When CuPt-ordered GaAlAs₂ [No. 160] is calculated with AM05, the G_VRH is 41.93 GPa, the E_Hill is 104.8 GPa, the polycrystalline Poisson's ratio ν (Hill average) is 0.249, the empirical Vickers hardness estimate is 6.332 GPa and the longitudinal sound velocity v_l (polycrystalline) is 5.333 km s⁻¹.